ωB97X-D3(BJ) run on gaseous SnCl4(OH2)⁺, doublet, cation of: aquatetrachlorotin finished: widest Cl–Sn–O angle = 155 deg